DFT results

According to r²SCAN, hydrogen interstitial defect in amorphous In-Ga-Zn oxide of metal composition In:Ga:Zn = 3:1:1 (q = -1, d(H–Zn) = 1.61 Å, d(H–In) = 1.86 Å, d_min(H···O) = 2.13 Å) (remark: a learned potential made the glass; this method's wavenumbers just missed their lab check) has a highest-frequency H vibrational mode (harmonic) of 1673 cm⁻¹ and a Bader charge on H of -0.37 e.
According to B2GP-PLYP-D3(BJ)//ωB97X-D3(BJ), the gas-phase ion-pair formation e⁻ + SnCl3(StBu) → SnCl3⁻ + StBu⁺ (rearranged) + e⁻ (remark: not checked against measurements) has a 0 K thermochemical threshold energy of 5.11 eV.
According to HSE06 on r2SCAN+rVV10 geometries, rock salt ZnO with Mg on 50% of the cation sites (stress-free, one quasi-random Zn24Mg24O48 cell) (remark: not checked against measurements) has a valence-band maximum relative to that of the wurtzite phase, aligned at the anions of 0.57 eV and a conduction band minimum relative to that of the wurtzite phase, anion-aligned of 0.80 eV.
At the r2SCAN+rVV10 level, the polar Pca2₁ phase of ZrO₂ with 6.25 cat.% Y and 6.25 cat.% Ta (epitaxially strained to the (001) plane of the polar phase at -2% biaxial strain, in its own lowest-energy orientation, single Zr₂₈Y₂Ta₂O₆₄ SQS) (remark: not checked against measurements) shows a relative energy with respect to the ferroelectric Pca2_1 film of -23.0 meV per formula unit.
At the B2GP-PLYP-D3(BJ)//ωB97X-D3(BJ) level, the gas-phase dissociative ionization e⁻ + W(OMe)4 → W(OMe)3 + OCH3⁺ (rearranged) + 2 e⁻ (remark: not checked against measurements) shows a 0 K thermochemical threshold energy of 11.42 eV.
According to HSE06, interstitial N inside the layer in free-standing monolayer 2H-MoSe2 (remark: the same atoms are lower as another defect; such sites, shapes and spins missed their lab check) has a shortest N–Mo interatomic distance at charge -1 of 1.94 angstrom and a net atomic charge of N from Bader analysis, charge state -1 of -1.24 e.
According to GGA-PBEsol, Li/Ta co-substituted wurtzite AlN with cation-site fractions of 4.17% Li and 4.17% Ta (zero external stress, random alloy modelled by one Al₄₄Li₂Ta₂N₄₈ SQS) has an ε⊥(0) relative to c at fixed strain of 8.75 and a static dielectric tensor component ε33 at fixed strain of 11.08.
At the ωB97M-V//r2SCAN+rVV10 level, atomic O adsorbed on β-Si₃N₄(0001) carrying NH₂ (6.0 per nm²) and NH (6.0 per nm²) (coverage 0.67 per nm², reacted: NOH2 (with NH2 from the surface, on Si)) (remark: not checked against measurements; other products may be lower) shows an E_ads for reactive adsorption from the gas phase (negative if exothermic) of -3.08 eV.
According to r2SCAN+rVV10, a surface Rh atom (bonded to 9 Rh, and to N and Si of the adsorbate; 0.1 Å above the adsorbate-free surface's top heavy atom) beside reacted SiH(NMe2)3 (split into C6H18N3Si (on Rh) and H (on Rh)) on bare Rh(111) (coverage 1.01 per nm²) (remark: other products may be lower) has a shortest Rh–Rh bond of 2.65 angstrom, a Rh-Rh bond length (max) of 2.78 angstrom, a Rh–N bond length to the adsorbate of 2.17 angstrom and a Rh–Si bond length to the adsorbate of 2.64 angstrom.
According to r2SCAN+rVV10//rev-vdW-DF2, bond cleavage in Mo(NH₂)Br₂* yielding Mo(NH)Br₂* and H* on the Mo/N-terminated (001) facet of β-phase Mo₂N (remark: this method puts whole depositions too far uphill) has a reaction energy with each species adsorbed separately of -0.02 eV.
According to optB88-vdW//rev-vdW-DF2, H₂* → 2 H* on C₂H₅-precovered Ru(101̄5) (5.9 C₂H₅/nm²) (surface cell area 1.35 nm²) (remark: the same calculation in rev-vdW-DF2 missed its lab check on clean surfaces' barriers; the barrier may be too high, as the path starts above the reactants' lowest state; counts from the reactant's rearranged layer; the top may be too high, as its layer is in a higher form than the reactant's; the search may have missed a lower arrangement of the layer) has a transition-state energy relative to the gas-phase reactant of 0.32 eV and a coverage-induced shift of the transition-state energy from its clean-surface value, both relative to the gas phase of 0.75 eV.
According to RPBE on rescaled r2SCAN geometries, a freestanding (100) thin film (t = 3.93 nm) of Cu in Fm3̄m, #225 (22 monolayers, 300 K, transport along [001]) (remark: not checked against measurements) has a G_ball/W of 53.7 G₀/nm, a ballistic conductance per unit area of 1.03 ×10¹⁵ S/m², a ballistic conductance per unit area normalised by its bulk value of 0.981 and a σ/σ_bulk (same constant τ) of 0.952.
According to r2SCAN-D4//ωB97X-D3(BJ), the gas-phase dissociative ionization e⁻ + Co(C2H4)2 → Co(C2H4)⁺ + C2H4 + 2 e⁻ (remark: not checked against measurements; the double hybrid and the other functionals disagree) has a 0 K thermochemical threshold energy of 8.48 eV.
According to optB88-vdW//rev-vdW-DF2, CH₃NCH₂(ads) → CH₃NCH(ads) + H(ads) on Si-terminated Mo₃Si(110) (remark: not checked against measurements) has a reaction energy with each species adsorbed separately of 0.46 eV.
According to HSE06 on r2SCAN geometries, a Ga atom (bonded to 4 O; 3.01 Å from the defect) at an O vacancy holding two H (charge 0; as two H on metals; the missing O was bonded to 4 In; nearest metals In at 1.9 Å, In at 2.2 Å, In at 2.4 Å, In at 2.4 Å and Ga at 3.4 Å) in amorphous InGaZnO_x (In/Ga/Zn molar ratio 3/1/2) (remark: such values missed their lab check; a learned potential made the glass) has a gallium-71 quadrupolar coupling C_Q of 11.5 MHz.
At the r²SCAN level, HfO₂ in P2₁/c, #14 (baddeleyite-type, a < b < c setting, β = 100°, isotropic in-plane tensile strain in (100), stress-free along the normal) (remark: not checked against measurements; the functionals may not fail in the same way) shows a theoretical strength σth under biaxial loading (first maximum of true stress vs. strain) of 15.7 GPa, a nominal equibiaxial strain at the stress maximum of 5 % and an ideal strength normalized by the biaxial modulus of 0.036.
At the optB88-vdW//rev-vdW-DF2 level, CHCHCHCHC adsorbed on Ir(211) (remark: the same calculation in rev-vdW-DF2 missed its lab check) shows an E_f (vs. CH₄(g), H₂(g)) of 3.96 eV.
According to GGA-PBEsol, wurtzite Al0.67Sc0.33N with La on 2.08% of the cation sites (stress-free, one quasi-random Al31Sc16LaN48 cell) has an ε⊥(0) relative to c at fixed strain of 10.48 and a static dielectric tensor component ε33 at fixed strain of 14.56.
According to B2GP-PLYP-D3(BJ)//ωB97X-D3(BJ), the gas-phase dissociative ionization e⁻ + Cr(acac)2 → Cr(acac)⁺ + acac + 2 e⁻ (acac: acetylacetonato) (remark: not checked against measurements) has a 0 K thermochemical threshold energy of 11.11 eV.
According to PBE0-D3(BJ)//ωB97X-D3(BJ), gaseous HfCl2(OiPr) (name: dichloro(isopropoxo)hafnium) (remark: not checked against measurements) has a vertical ionization energy of 7.29 eV, an adiabatic ionization energy (AIE) of 6.95 eV, a vertical electron affinity of 0.79 eV, an EA_adiab of 0.82 eV and a negative-ion vertical detachment energy of 0.93 eV.
At the transition-state theory on r2SCAN+rVV10 level, the reaction NH3(g) → NH2* + H* (dissociative adsorption) at two neighbouring top atoms (bare C and bare C) on otherwise H-terminated 4H-SiC(0001̄) (0.98 nm² surface cell) (remark: this method missed its lab check on barriers; a spin crossing wasn't calculated) shows a lg(r/s⁻¹) per free surface site, gas → TS, 1 Torr, 1350 °C of 4.5 and a lg(r/s⁻¹) per free surface site, gas → TS, 1 Torr, 1600 °C of 4.2.
At the HSE06 level, O on N's site next to a vacancy of N in wurtzite AlN in P63mc (charge +1, spin 1/2, about Cs symmetry, nucleus: Al with 2 N at 1.88 Å and 1 O at 1.99 Å, with the most spin) (remark: the isotropic part lacks core polarization) shows a ²⁷Al isotropic hyperfine coupling constant of 410 MHz and a ²⁷Al anisotropic hyperfine constant b (A∥ = a + 2b) of 20.5 MHz.
According to LAK on r2SCAN geometries, a Ga atom (bonded to 4 O at 1.82 to 1.94 Å) in amorphous In-Ga-Zn oxide (In:Ga:Zn = 1:2:1) (defect-free, quenched sample 1) (remark: such values missed their lab check; a learned potential made the glass; the sign means little, as η is near 1) has a gallium-71 quadrupolar coupling C_Q of 22.8 MHz.
At the r2SCAN molecular dynamics level, a recoiling Si atom in Si in Fd-3m (bonded to 4 Si, 144-atom cell at 0 K, kicked along [0.33 0.32 1], 30° from pointing at a bonded neighbour, on a line that passes 1.2 Å from the Si atom 2.0 Å ahead) shows a maximum excursion d_max of the primary knock-on atom (PKA) following a recoil of 6.91 eV of 1.09 angstrom, a maximum excursion d_max of the primary knock-on atom (PKA) following a recoil of 9.95 eV of 1.58 angstrom, a maximum excursion d_max of the primary knock-on atom (PKA) following a recoil of 11.9 eV of 2.68 angstrom, a maximum excursion d_max of the primary knock-on atom (PKA) following a recoil of 14.3 eV of 3.14 angstrom, a maximum excursion d_max of the primary knock-on atom (PKA) following a recoil of 17.2 eV of 3.48 angstrom and a maximum excursion d_max of the primary knock-on atom (PKA) following a recoil of 20.6 eV of 3.79 angstrom.
At the scalar-relativistic ωB97M-V level, a single gas-phase pair of neutral Ga and Xe atoms (lowest potential curve found, separated-atom asymptote set to zero) (remark: not checked against measurements) shows an interaction energy at a separation of 2.2 Å of 2.760 eV, an interaction energy at a separation of 2.4 Å of 1.428 eV, an interaction energy at a separation of 2.6 Å of 0.713 eV, an interaction energy at a separation of 2.8 Å of 0.329 eV, an interaction energy at a separation of 3 Å of 0.126 eV and an interaction energy at a separation of 3.25 Å of 0.007 eV.
According to r2SCAN+rVV10//rev-vdW-DF2, CH₃CCHCCH₂/CoAl(110) with mixed Al/Co termination (remark: the same calculation in rev-vdW-DF2 missed its lab check; the slab's lower magnetic state isn't used) has an E_f (vs. CH₄(g), H₂(g)) of 4.90 eV.
At the ωB97X-D3(BJ) level, the gas-phase ligand exchange Nb((CH3)3CN)(N(CH3)2)3 + AlH3 → NbH((CH3)3CN)(N(CH3)2)2 + AlH2(N(CH3)2) shows a Nb-H distance (new bond, first product) of 1.81 angstrom, a MBO of the newly formed Nb–H bond in product 1 of 0.94, a Hirshfeld atomic charge of niobium in product 1 of 0.69 e, a length of the newly formed Al–N bond in the second product of 1.77 angstrom, a MBO of the newly formed Al–N bond in product 2 of 1.20 and a q(Al) (Hirshfeld, second product) of 0.49 e.
According to harmonic transition-state theory on RPBE//rev-vdW-DF2, CH₃C(CH₃)C(CH₃)CH₃(ads) → CH₃C(CH₂)C(CH₃)CH₃(ads) + H(ads) on Al-terminated RuAl(100) has a log10(k_rev/s⁻¹) at 300 °C, per site at unit coverages of 0.2 and a log10 of the reaction probability per incident gas molecule at 300 °C of -18.9.
At the DD-PBE0 on HSE06 geometries level, Ge on Si's site next to N on O's site in alpha-quartz SiO2 in P3221 (charge +1, spin 1, about C1 symmetry, nucleus: Ge with 3 O at 1.70 to 1.71 Å and 1 N at 1.90 Å, part of the defect, 1.9 Å from the atom with the most spin) (remark: the isotropic part lacks core polarization) shows a ⁷³Ge isotropic HF parameter a of 10.4 MHz and a b(⁷³Ge) (hyperfine tensor with A∥ = a + 2b) of 0.47 MHz.
At the B3LYP-D4/C-PCM with 12 explicit outer waters level, TaO(OH)₄(H₂O)⁻ (aq) (singlet state, octahedral geometry) shows a Ta–oxo bond length (avg.) of 1.796 angstrom, a d_avg(Ta–OH) of 2.024 angstrom, a d_avg(Ta–OH₂) of 2.396 angstrom, a mean number of solute–H···OH₂ hydrogen bonds to the outer waters of 5 and an average number of hydrogen bonds accepted from outer-sphere water molecules of 7.
At the r²SCAN level, an In atom (neighbours O at 2.03, 2.07, 2.09, 2.23 and 2.27 Å; nearest metal Zn at 3.08 Å) in amorphous InGaZnO_x (In/Ga/Zn molar ratio 3/2/1) (defect-free, melt-quenched sample 2) (remark: not checked against measurements; a learned potential made the glass) shows an initial-state chemical shift of the In 1s binding energy from its mean in the defect-free film of -0.12 eV.
According to RPBE, W self-diffusion along the Σ13 (431)[-111] symmetric tilt grain boundary in bcc W (remark: the same calculation in r2SCAN missed its lab check) has a V_W formation energy of 2.11 eV and a tungsten self-interstitial formation energy of 2.55 eV.